{"formula": "NiZnAl", "sg": "Pmmm, orthorhombic", "xc": "DFT (LDA)", "calculated E_gap [eV]": 0.00}